Simulation summary

| compound | symmetry | case | experiment | theory | result |
|---|---|---|---|---|---|
| TiVO3 | R-3 | gap: HSE06, wavelength: 589, thickness: 30 | - | an independent-particle absorption spectrum (r²SCAN+U, shifted to HSE06's gap) | calculated absorption onset relative to the band gap 0.26 eV; index of refraction at 589 nm 4.31; birefringence at 589 nm 1.222 |
| LaPSe4 | I41/acd | - | - | an independent-particle absorption spectrum (r²SCAN, shifted to HSE06's gap) | calculated absorption onset relative to the band gap 0.02 eV |
| CuScO3 | Pnma | - | - | r²SCAN+U | calculated absorption onset relative to the band gap 0.05 eV; birefringence at 589 nm 0.338; index of refraction at 589 nm 2.48 |
| MoI3 | Pmmn | - | - | an independent-particle absorption spectrum (r²SCAN+rVV10, shifted to HSE06's gap) | calculated absorption onset relative to the band gap 0.16 eV; birefringence at 589 nm 0.440; index of refraction at 589 nm 2.69 |
| Ti$_{2}$PtBa$_{6}$O$_{11}$ | Immm, No. 71 | - | - | an independent-particle absorption spectrum (r²SCAN+rVV10, shifted to HSE06's gap) | calculated absorption onset relative to the band gap 0.68 eV; birefringence at 589 nm 0.083; index of refraction at 589 nm 2.24 |
| Ga$_{2}$Zn$_{4}$Te$_{5}$ | I4$_{1}$/amd, No. 141 | gap: HSE06, wavelength: 918, thickness: 500 | - | an independent-particle absorption spectrum (r²SCAN+rVV10, shifted to HSE06's gap) | calculated absorption onset relative to the band gap 0.80 eV; index of refraction at 918 nm 3.10; birefringence at 918 nm 0.079 |
| wolframite-type indium vanadate | - | - | - | an independent-particle absorption spectrum (r²SCAN, shifted to G0W0's gap) | calculated absorption onset relative to the band gap 0.04 eV; birefringence at 589 nm 0.238; index of refraction at 589 nm 2.53 |
| SnHg$_{2}$S$_{2}$Br$_{2}$ | P2$_{1}$/c, No. 14 | - | - | an independent-particle absorption spectrum (r²SCAN+rVV10, shifted to HSE06's gap) | calculated absorption onset relative to the band gap 0.26 eV; birefringence at 589 nm 0.088; index of refraction at 589 nm 2.66 |
| Ca2FeOsO6 | P21/c | gap: own, wavelength: 589, thickness: 50 | - | r²SCAN+U | calculated absorption onset relative to the band gap 0.06 eV; calculated E$_{P}$ at the smallest direct gap 0.17 eV; index of refraction at 589 nm 2.32; birefringence at 589 nm 0.232 |
| Zn2Ge3Te5 | R3m | - | - | an independent-particle absorption spectrum (r²SCAN, shifted to HSE06's gap) | calculated absorption onset relative to the band gap 0.13 eV; birefringence at 589 nm 0.724; index of refraction at 589 nm 5.69 |
| orthorhombic indium monosulfide | - | - | - | an independent-particle absorption spectrum (r²SCAN, shifted to HSE06's gap) | calculated absorption onset relative to the band gap 0.64 eV; birefringence at 589 nm 0.558; index of refraction at 589 nm 3.26 |
| 2H β-gallium selenide | - | - | GaSe (P-6m2): size of the birefringence = 0.34; GaSe (phase not stated): refractive index = 3 (at 514 nm, coarsely rounded value) | an independent-particle absorption spectrum (r²SCAN, shifted to HSE06's gap) | calculated absorption onset relative to the band gap 0.26 eV; birefringence at 589 nm 0.056; index of refraction at 589 nm 2.97 |
| Fe3O4 | P41 | gap: own, wavelength: 700, thickness: 300 | Fe3O4 (Fd-3m): refractive index = 2.42 (at 589 nm, 298 K) | r²SCAN+U | calculated absorption onset relative to the band gap 0.10 eV; calculated E$_{P}$ at the smallest direct gap 0.00 eV; index of refraction at 700 nm 2.20; birefringence at 700 nm 0.141 |
| Ga$_{4}$ZnSe$_{5}$ | Cmcm, No. 63 | - | - | an independent-particle absorption spectrum (r²SCAN, shifted to HSE06's gap) | calculated absorption onset relative to the band gap 0.20 eV; birefringence at 589 nm 0.021; index of refraction at 589 nm 2.87 |
| cupric oxide (CuO) | P$\bar{1}$, No. 2 | gap: own, wavelength: 589, thickness: 30 | CuO (C2/c): refractive index = 2.63 (at 589 nm, 298 K); CuO (tenorite, C2/c): size of the birefringence = 0.54 (single crystal) | r²SCAN+U | calculated absorption onset relative to the band gap 0.24 eV; calculated E$_{P}$ at the smallest direct gap 0.00 eV; index of refraction at 589 nm 3.92; birefringence at 589 nm 1.676 |
| Cs3MgTiBr9 | P6322 | - | - | an independent-particle absorption spectrum (r²SCAN, shifted to HSE06's gap) | calculated absorption onset relative to the band gap 0.09 eV; birefringence at 589 nm 0.022; index of refraction at 589 nm 2.01 |
| GeSe2 | Ibam | - | GeSe2 (phase not stated): refractive index = 2.83 (at 589 nm, middle principal value) | an independent-particle absorption spectrum (r²SCAN+D4, shifted to HSE06's gap) | calculated absorption onset relative to the band gap 0.80 eV; birefringence at 589 nm 0.348; index of refraction at 589 nm 2.60 |
| Rb$_{2}$Te$_{2}$ | P$\bar{6}$2m, No. 189 | - | - | an independent-particle absorption spectrum (r²SCAN+rVV10, shifted to HSE06's gap) | calculated absorption onset relative to the band gap 1.96 eV; birefringence at 589 nm 0.912; index of refraction at 589 nm 2.26 |
| AgNaF$_{4}$ | I4/mcm, No. 140 | gap: G0W0, wavelength: 193, thickness: 500 | - | an independent-particle absorption spectrum (r²SCAN, shifted to G0W0's gap) | calculated absorption onset relative to the band gap 0.29 eV; index of refraction at 193 nm 2.26; birefringence at 193 nm 0.306 |
| SnTiO$_{4}$ | Pnc2, No. 30 | gap: HSE06, wavelength: 589, thickness: 500 | - | an independent-particle absorption spectrum (r²SCAN, shifted to HSE06's gap) | calculated absorption onset relative to the band gap 0.10 eV; index of refraction at 589 nm 2.20; birefringence at 589 nm 0.106 |
| CdAgCaO$_{3}$ | P$\bar{1}$, No. 2 | - | - | an independent-particle absorption spectrum (r²SCAN, shifted to HSE06's gap) | calculated absorption onset relative to the band gap 0.13 eV; birefringence at 589 nm 1.633; index of refraction at 589 nm 2.40 |
| NbOF | P63mc | - | - | an independent-particle absorption spectrum (r²SCAN+rVV10, shifted to HSE06's gap) | calculated absorption onset relative to the band gap 0.00 eV; birefringence at 589 nm 2.203; index of refraction at 589 nm 3.64 |
| GaAsHBr | P3m1, No. 156 | - | - | an independent-particle absorption spectrum (r²SCAN, shifted to HSE06's gap) | calculated absorption onset relative to the band gap 0.01 eV; birefringence at 589 nm 0.664; index of refraction at 589 nm 2.70 |
| GaAsHI | P3m1, No. 156 | - | - | an independent-particle absorption spectrum (r²SCAN, shifted to HSE06's gap) | calculated absorption onset relative to the band gap 0.04 eV; birefringence at 589 nm 0.244; index of refraction at 589 nm 2.67 |
| Au$_{3}$Pt$_{9}$Zr$_{9}$Y$_{3}$Sb$_{16}$ | R3, No. 146 | - | - | an independent-particle absorption spectrum (r²SCAN, shifted to HSE06's gap) | calculated absorption onset relative to the band gap 0.26 eV; birefringence at 589 nm 0.437; index of refraction at 589 nm 5.23 |
| HfTiSn2O6 | R3 | - | - | an independent-particle absorption spectrum (r²SCAN, shifted to HSE06's gap) | calculated absorption onset relative to the band gap 0.50 eV; birefringence at 589 nm 0.105; index of refraction at 589 nm 2.12 |
| Zn$_{3}$HgSi$_{4}$As$_{8}$ | P$\bar{4}$, No. 81 | gap: own, wavelength: 589, thickness: 500 | - | DFT-r2SCAN | calculated absorption onset relative to the band gap 0.14 eV; calculated E$_{P}$ at the smallest direct gap 5.10 eV; index of refraction at 589 nm 3.89; birefringence at 589 nm 0.011 |
| CuSbTeS | Pnma, No. 62 | - | - | an independent-particle absorption spectrum (r²SCAN, shifted to HSE06's gap) | calculated absorption onset relative to the band gap 0.08 eV; birefringence at 589 nm 1.314; index of refraction at 589 nm 5.29 |
| titanium dioxide (TiO$_{2}$) | Pbcn, No. 60 | - | TiO2 (anatase, I41/amd): refractive index = 2.52 (mean index); TiO2 (rutile, P42/mnm): size of the birefringence = 0.279 (single crystal, at 650 nm) | an independent-particle absorption spectrum (r²SCAN, shifted to HSE06's gap) | calculated absorption onset relative to the band gap 0.30 eV; birefringence at 589 nm 0.103; index of refraction at 589 nm 2.55 |
| aluminum telluride (Al$_{2}$Te$_{3}$) | Imm2, No. 44 | - | - | an independent-particle absorption spectrum (r²SCAN+rVV10, shifted to HSE06's gap) | calculated absorption onset relative to the band gap 0.46 eV; birefringence at 589 nm 0.030; index of refraction at 589 nm 2.96 |
| Be2Si6H11 | P-1 | - | - | an independent-particle absorption spectrum (r²SCAN, shifted to HSE06's gap) | calculated absorption onset relative to the band gap 0.33 eV; birefringence at 589 nm 0.555; index of refraction at 589 nm 2.11 |
| Na4SrBi2 | I41/amd | - | - | an independent-particle absorption spectrum (r²SCAN, shifted to HSE06+D3's gap) | calculated absorption onset relative to the band gap 0.11 eV |